Computed values

We ran r2SCAN+rVV10 on the reaction [C2H6N]* + Ru(acac)2(CO)2 → [C2H6N]Ru(acac)2(CO)* + CO (Ru(acac)2(CO)2 = bis(acetylacetonato)dicarbonylruthenium) at a full inhibitor layer of bis(dimethylamino)dimethylsilane (bound by SiMe2(NMe2)2 → SiC4H12N* + C2H6N*; 1.1 per nm²) on clean TiN (100) facet (1.78 nm² periodic slab model) (remark: not checked against measurements) and found that its reaction energy including product desorption, relative to the separated reactants is 1.21 eV.
When the reaction O-H* + MoO2Cl2 → O-MoO2Cl* + HCl at a full inhibitor layer of (dimethylamino)trimethylsilane (bound by SiMe3(NMe2) + H* → SiC3H9* + C2H7N; 3.1 per nm²) on m-HfO2(-111) with surface hydroxyls present as bridging OH (2.3 nm⁻²) and terminal OH (2.3 nm⁻²) (1.31 nm² periodic slab model) is calculated with optB88-vdW//r2SCAN+rVV10 (remark: not checked against measurements), the reaction energy including product desorption, relative to the separated reactants is 1.43 eV.
We ran HSE06-D3(BJ)//r2SCAN+rVV10 on the reaction O-H* + Cu(dmap)2 → O-Cu(dmap)* + Hdmap (Cu(dmap)2 = bis(1-dimethylamino-2-propoxo)copper) on a-SiO2 with an OH site density of 4.1 sites/nm² (1.45 nm² periodic slab model) (remark: not checked against measurements; one patch of a glass that a learned potential made; the slab has a lower form) and found that its energy of the adsorbed products relative to the separated reactants is -1.89 eV, its reaction energy including product desorption, relative to the separated reactants is -0.87 eV and its energy cost of desorbing the volatile by-product is 1.02 eV.
When the reaction C8H10N* + H2O → PhNMe2 + OH* at a full inhibitor layer of N,N-dimethylaniline (bound by PhNMe2 → C8H10N* + ½ H2; 2.0 per nm²) on bare W(110) (1.48 nm² cell) is calculated with rev-vdW-DF2//r2SCAN+rVV10 (remark: r2SCAN+rVV10 missed its lab check on layers' densities and losses), the energy of the adsorbed products relative to the separated reactants is -0.13 eV, the reaction energy including product desorption, relative to the separated reactants is 1.44 eV and the energy cost of desorbing the volatile by-product is 1.57 eV.
When the reaction Ru(tmm)(CO)3 → Ru(tmm)(CO)2* + CO (Ru(tmm)(CO)3 = tricarbonyl(trimethylenemethane)ruthenium) at a full inhibitor layer of butanethiol (bound by BuSH + OH* → C4H9S* + H2O; 4.1 per nm²) on amorphous MoO3 with 4.1 OH per nm² (a model of molybdenum's native oxide) (1.46 nm² cell) is calculated with rev-vdW-DF2//r2SCAN+rVV10 (remark: not checked against measurements; one patch of a glass that a learned potential made), the energy of the adsorbed products relative to the separated reactants is 1.30 eV.
We ran optB88-vdW//r2SCAN+rVV10 on the reaction NiCp2 → C10H9Ni* + H* (by C-H scission; NiCp2 = bis(cyclopentadienyl)nickel) at a full inhibitor layer of (dimethylamino)trimethylsilane (bound by SiMe3(NMe2) → SiC5H14N* + ½ H2; 1.9 per nm²), less one molecule per cell, on clean Ru(0001) (1.57 nm² periodic slab model) (remark: not checked against measurements) and found that its energy of the adsorbed products relative to the separated reactants is -3.56 eV.
We ran optB88-vdW//r2SCAN+rVV10 on the reaction C4H9S* → C4H8 + SH* at a full inhibitor layer of butanethiol (bound by BuSH → C4H9S* + ½ H2; 5.6 per nm²) on clean Cu(110) (1.08 nm² periodic slab model) (remark: r2SCAN+rVV10 missed its lab check on layers' densities and losses; a surface atom is also pulled from its site; other bonds change too) and found that its ΔE_rxn to the adsorbed products is 0.95 eV, its energy of reaction to the separated products is 1.66 eV and its energy cost of desorbing the volatile by-product is 0.71 eV.
When the reaction N-H* + Hf(NEtMe)4 → N-Hf(NEtMe)3* + HNEtMe (Hf(NEtMe)4 = tetrakis(ethylmethylamido)hafnium) on amorphous Si3N4 with 4.3 F and 4.3 NH per nm² (1.16 nm² cell) is calculated with optB88-vdW//r2SCAN+rVV10 (remark: not checked against measurements; its edge-sharing tetrahedra may be unusually reactive; one patch of a glass that a learned potential made; the slab has a lower form), the energy of the adsorbed products relative to the separated reactants is -1.83 eV, the reaction energy including product desorption, relative to the separated reactants is -1.22 eV and the energy cost of desorbing the volatile by-product is 0.61 eV.
When the reaction AlCl3 → AlCl* + Cl* + Cl* at a full inhibitor layer of butanethiol (bound by BuSH → C4H9S* + ½ H2; 5.9 per nm²) on clean Mo(110) (1.54 nm² periodic slab model) is calculated with rev-vdW-DF2//r2SCAN+rVV10 (remark: not checked against measurements; the inhibitors move aside, over an unknown barrier), the energy of the adsorbed products relative to the separated reactants is 0.33 eV.
We ran optB88-vdW//r2SCAN+rVV10 on the reaction C4H9S* + H2O → BuSH + OH* at a full inhibitor layer of butanethiol (bound by BuSH → C4H9S* + H*; 5.1 per nm²) on clean C54-TiSi2(001) surface (1.57 nm² periodic slab model) (remark: r2SCAN+rVV10 missed its lab check on layers' densities and losses; the slab has a lower form) and found that its energy of the adsorbed products relative to the separated reactants is -0.12 eV, its reaction energy including product desorption, relative to the separated reactants is 0.84 eV, its overall reaction energy, separated reactants to separated products (annealed surface) is 0.89 eV and its energy cost of desorbing the volatile by-product is 0.96 eV.
We ran rev-vdW-DF2//r2SCAN+rVV10 on the reaction Si-H* + MoCl5 → Si-Cl* + MoHCl4 on H-terminated Si0.5Ge0.5(100)-(2×1) (one H per dimer atom) (1.22 nm² periodic slab model) (remark: not checked against measurements; one random arrangement of the alloy) and found that its energy of the adsorbed products relative to the separated reactants is -0.68 eV, its reaction energy including product desorption, relative to the separated reactants is -0.16 eV and its energy cost of desorbing the volatile by-product is 0.53 eV.
We ran optB88-vdW//r2SCAN+rVV10 on the reaction O-H* + HfCp(OMe)3 → O-Hf(OMe)3* + CpH (HfCp(OMe)3 = (cyclopentadienyl)trimethoxohafnium) on amorphous RuO2 film on Ru(0001) bearing 3.8 OH/nm² (model of the native oxide on Ru) (1.57 nm² periodic slab model) (remark: not checked against measurements; its electronic state is in doubt; one patch of a glass that a learned potential made) and found that its energy of the adsorbed products relative to the separated reactants is -1.17 eV and its overall reaction energy, separated reactants to separated products (annealed surface) is -0.50 eV.
We ran optB88-vdW//r2SCAN+rVV10 on the reaction [C8H18O3P]H* + MoCl5 → [C8H18O3P]MoCl4* + HCl at a full inhibitor layer of octylphosphonic acid (bound by OctPO3H2 → OctPO3H2*; 4.5 per nm²) on a-Al2O3 with an OH site density of 7.2 sites/nm² (1.11 nm² periodic slab model) (remark: not checked against measurements; a chelated product may be lower; one patch of a glass that a learned potential made; the reference layer relaxed to a lower form; the slab has a lower form) and found that its reaction energy including product desorption, relative to the separated reactants is 1.72 eV.